Calculated properties

(100) tetragonal ScRuNiSi₂ surface (I4̄m2), 11.5 Å thick | optPBE-vdW | work function: 4.60 eV
(001) monoclinic Ni₆AuZn₅ surface (P2/m), 18.7 Å thick | HSE (remark: doubtful: the cell's symmetry or starting geometry may have kept it from a lower structure) | work function: 4.72 eV
(010) monoclinic PtNi₂Cu₃ surface (Cm), 6.5 Å thick | vdW-DF-C09 | work function: 4.47 eV
(101) tetragonal FeRh₃Al₂ surface (P4/mmm), 11.2 Å thick | GGA-PBEsol | work function: 4.20 eV
(112̄0) hexagonal Hf₄InGaN₂ surface (P6̄m2), 4.8 Å thick | HISS | work function: 3.59 eV
(100) tetragonal Mg₄PtCu surface (I422), 12.8 Å thick | v2-sregTM | work function: 3.48 eV
(010) monoclinic Ti₄CuSi₄ surface (C2/m), 5.4 Å thick | DFT-LDA | work function: 4.00 eV
CuGePSe (R3m), (11-20) surface, 17.3 Å film | r2SCAN+SOC | work function: 4.81 eV
Ti5Sb (Cmmm), (010) surface, 6.5 Å film | HSE | work function: 4.36 eV
MoNiB₂, slab model of the (001) surface, ≈13-Å-thick layer with the outermost Ni substituted by Pt, indices in the ordered crystal's lattice basis | GGA-PBEsol | work function: 5.16 eV
(112̄0) rhombohedral V₂CGe surface (R3m), 5.9 Å thick | GGA-PBEsol | work function: 3.97 eV
(001) cubic AuBiAs surface (P2₁3), 9.8 Å thick | BEEF-vdW | work function: 4.44 eV
(010) orthorhombic La₂AlSi surface (Amm2), 6.7 Å thick | GGA-PBEsol | work function: 3.20 eV
RuIn3 (Pnma), (100) surface, 7.3 Å film | HISS (remark: doubtful) | work function: 4.07 eV
Y₂CuAs₂, slab model of the (112̄0) surface, with a thickness of about 8 Å, orientation given in the ordered crystal's own axes | N12 | work function: 3.28 eV
(001) monoclinic YRuO₄ surface (P2₁/c), 10.8 Å thick | r²SCAN | work function: 4.59 eV
(101̄0) rhombohedral MgYSc₂Zn₄ surface (R3̄m), 5.4 Å thick | GGA-PBEsol | work function: 3.46 eV
(100) tetragonal YCoSi surface (P4/nmm), 3.9 Å thick | HSE | work function: 3.10 eV
(100) tetragonal VCr₇ surface (I4/mmm), 4.0 Å thick | r2SCAN+rVV10 | work function: 4.78 eV
(110) tetragonal ordered RhIn₀.₂Al₀.₈ surface (P4/mmm), 8.4 Å thick | DFT-LDA | work function: 4.78 eV
La2PdAgGe2 (P-6m2), (11-20) surface, 4.4 Å film | r²SCAN | work function: 3.81 eV
Zr2AlSi2 (Immm), (100) surface, 5.8 Å film | r²SCAN | work function: 4.25 eV
HfSi₂, slab model of the (0001) surface, thickness ≈ 11 Å, Nb substituted for the outermost Hf | vdW-DF-cx | work function: 4.12 eV
Sc8C2O (C2/m), (110) surface, 16.8 Å film | HSEsol | work function: 3.05 eV
(110) cubic Ti₂RuRh surface (Fm3̄m), 10.8 Å thick | vdW-DF3-opt1 | work function: 4.61 eV
(010) orthorhombic W₂Si surface (Fddd), 6.3 Å thick | HISS | work function: 4.24 eV
Cu4Al (I4/m), (101) surface, 9.2 Å film | HSE | work function: 4.30 eV
(110) tetragonal Ca₃Mg₄Sc surface (P4/mmm), 8.0 Å thick | r2SCAN+D3(BJ) | work function: 3.29 eV
(112̄0) rhombohedral Zr₄C₃P surface (R3̄m), 5.1 Å thick | r²SCAN | work function: 3.64 eV
(110) cubic SrB₆ surface (Pm3̄m), 11.8 Å thick | PBEsol+D3(BJ) | work function: 4.83 eV; vs expt.: SrB6 (Pm-3m): work function 2.67 eV (Richardson constant 0.14 A/cm2K2)
CaY2Te3 (Immm), (010) surface, 12.2 Å film | r²SCAN | work function: 2.79 eV
trigonal SbSeCl (P3m1), 2D sheet, layer count 4 | rVV10 (remark: doubtful) | work function: 4.57 eV